1. Rb₄RuO₅ (rubidium ruthenium oxide) in No. 5, (110) surface plane: r²SCAN surface energy 0.26 J m⁻²
2. RbAgHfTe₃ (rubidium silver hafnium telluride) in No. 11: r²SCAN+rVV10 formation energy per atom -0.91 eV per atom
3. MgGa₂S₄ (magnesium gallium sulfide) in No. 164: r²SCAN+rVV10 bulk modulus B0 43 GPa
4. Pt₂CuIn intermetallic in No. 123: isotropic Eliashberg theory in r²SCAN superconducting critical temperature Tc from the isotropic Eliashberg equations 0.0 K
5. Ca₄InO₅ (calcium indium oxide) in No. 87: GGA-PBEsol V/N 13.8 Å³ per atom
6. RbDyO₂ (rubidium dysprosium oxide) in No. 166: r²SCAN formation energy per atom -2.98 eV per atom
7. Sc₂AsTe in No. 166: r²SCAN+rVV10 ρ_calc 5.35 g/cm³, signed distance to the hull of all other phases (positive above) 39 meV atom⁻¹, cohesive energy 5.01 eV per atom, total DOS at the Fermi energy 0.46 per eV per atom
8. Ti5CuSb3 in P63/mcm: r²SCAN V/N 17.5 Å³ per atom
9. In₂V₂O₇ (indium vanadium oxide) in No. 12: r²SCAN+U, with HSE06's ε∞ static εr 33.7
10. SrPtCd₄ intermetallic in No. 187: r²SCAN, from the Fermi surface average plasma frequency ωp 5.44 eV
11. MgAuIn in P-62m, (11-21) surface: r²SCAN surface energy 0.70 J m⁻²
12. InAlSb2 in I-42d, (102) surface: r²SCAN surface energy 0.54 J m⁻²
13. Y₆Ag₂In intermetallic in No. 71: r²SCAN formation energy per atom -0.28 eV per atom
14. Ca4AsCl5 in C2/m: r²SCANh V/N 28.1 Å³ per atom
15. HfPtSn in F-43m, temperature: 300, grain: 20, mass of: Hf, mass: 232.0: Boltzmann equation in r²SCAN+rVV10, with Hf's mass set to 232 average lattice thermal conductivity at 300 K (BTE, r2SCAN) with the atomic mass of one element changed 17.93 W m⁻¹ K⁻¹, phonon thermal conductivity κph in the highest-κ direction at 300 K, from the Boltzmann equation with r2SCAN and a modified mass for one element 17.93 W m⁻¹ K⁻¹, smallest principal component of the lattice thermal conductivity tensor at 300 K from the Boltzmann transport equation with r²SCAN and a modified mass for one element 17.93 W m⁻¹ K⁻¹, κL,max/κL,min at 300 K (r²SCAN, BTE, mass of one element modified) 1.00, orientationally averaged lattice thermal conductivity κl at 300 K with monoisotopic elements and mass substitution on one species (Peierls–Boltzmann equation, r2SCAN) 18.29 W m⁻¹ K⁻¹, average frequency-normalised phonon broadening at 300 K from Boltzmann transport in r2SCAN with a modified mass for one element 0.40 %
16. SrAs₂S₄ in No. 1: r²SCAN+rVV10 bulk modulus B0 25 GPa
17. Gd₂ReC₂ (gadolinium rhenium carbide) in No. 62, (010) surface plane: r²SCAN+rVV10 electron work function 3.59 eV
18. AgBiTe₂ (silver bismuth telluride) in No. 166: rev-vdW-DF2 ρ_calc 8.11 g/cm³, signed distance to the hull of all other phases (positive above) 11 meV atom⁻¹, total DOS at the Fermi energy 0.14 per eV per atom [measured: AgBiTe2 (room-temperature phase, hexagonal): density 8.3 g/cm³ (298 K, not thermodynamically stable, X-ray)]
19. BeAl₂Te₄ (beryllium aluminum telluride) in No. 82, temperature: 300: Boltzmann equation in the hybrid HSE06 orientationally averaged κph at T = 300 K from the BTE with HSE06 force constants 9.51 W m⁻¹ K⁻¹, lowest principal lattice thermal conductivity (LTC) at 300 K from an HSE06 phonon BTE calculation 9.43 W m⁻¹ K⁻¹, lattice thermal conductivity anisotropy ratio κ_max/κ_min at 300 K (BTE, HSE06) 1.01, HSE06-BTE average phonon linewidth normalized by frequency at 300 K 0.50 %, proportion of lattice thermal conductivity due to interband phonon tunnelling at 300 K (Boltzmann transport, HSE06) 0.38 %
20. Nb₅Al₂C₃ (niobium aluminum carbide) in No. 166: linear response in r²SCAN EPC constant λ 0.35
21. Cu₂CdSiSe₂S₂ in No. 5: HSE computed smallest valence-to-conduction band separation at the same k-point 1.89 eV, ρ_calc 4.84 g/cm³, signed distance to the hull of all other phases (positive above) 7 meV atom⁻¹
22. Be₄Te₃Se in No. 115: phonons at Γ and the response to a field (r²SCAN+rVV10) low-frequency dielectric constant used as input to AMSET 8.1, polar phonon effective energy ħω_eff 62 meV
23. CeVO₄Cl in No. 12: r²SCAN+U modulus of rigidity (G) 25 GPa, modulus of elasticity 69 GPa
24. Ag₂HgSiTe₃Se in No. 1: HSE computed energy gap 1.59 eV